We ran r2SCAN meta-GGA on a (151)-oriented surface of Mn2Ir in Cmmm and found that its surface energy per unit area is 2.35 J m-2.
When Hf2NbO6 in P21/c is calculated with r2SCAN meta-GGA, the calculated direct gap E_g^dir is 0.77 eV.
We ran r2SCAN+rVV10 on Pt2GaSe5F in Pm and found that its density is 7.31 g/cm3, its decomposition energy ΔE_d (compound minus competing phases) is 63 meV atom⁻¹ and its cohesive energy (E_coh) is 4.09 eV atom⁻¹.
When a (001)-oriented surface of ScPtZn2 in Pmmn is calculated with r2SCAN meta-GGA, the work function is 4.36 eV.
We ran r2SCAN+rVV10 on Mg2NiP2 in P3 and found that its E_f is -0.64 eV atom⁻¹.
When MnCrVS3 in P6_322 is calculated with r2SCAN+rVV10, the E_f is -1.09 eV atom⁻¹.
When GeTcO4 in I4_1md (transition: Néel) is calculated with HSE06 fit to orders, the molecular-field Néel point (HSE06 fit to ordered spin states) is 331 K, the Curie-Weiss temperature from HSE06 energy mapping is -435 K, the magnon bandwidth from HSE06 energy mapping is 56 meV and the spin-wave velocity (HSE06, total-energy mapping) is 19.0 km/s.
When NiZn2Al in P63/mmc is calculated with the learned potential PET-OMATPES, at its own relaxed structure and not DFT's, the MLIP-relaxed volume is 13.54 A^3/atom, the MLIP formation energy (MLIP-relaxed structures) is -0.274 eV atom⁻¹ and the energy relative to competing phases from a machine-learning potential at its own optimized geometries is 82 meV atom⁻¹.
We ran r2SCAN meta-GGA on CaFe2O4 in R-3m and found that its net magnetization is 0.00 μB/atom.
We ran r2SCAN meta-GGA on a (001)-oriented surface of Li3YMn2Zr2N6 in Cm (remark: may be polar) and found that its surface energy per unit area is 1.07 J m-2.
When Sn3VO5 in P1 is calculated with r2SCAN+U+rVV10, the E_f is -1.69 eV atom⁻¹.
We ran r2SCAN+rVV10 on Lu2MnO3(CN2) in P-6m2 and found that its V/N is 13.0 A^3/atom.
When B2 FeRh is calculated with r2SCAN meta-GGA, the E_f is -0.23 eV atom⁻¹.
We ran r2SCAN+rVV10 on NaZnBi in Pnma and found that its E_f is -0.27 eV atom⁻¹.
We ran r2SCAN meta-GGA on a (0001)-oriented surface of AgTeO3 in R3 (remark: perhaps lowered by a distortion) and found that its surface energy per unit area is 0.26 J m-2.
When Ba2Hg6Sc3CrRu4O24 in R-3 is calculated with r2SCAN+rVV10, the E_f is -1.76 eV atom⁻¹.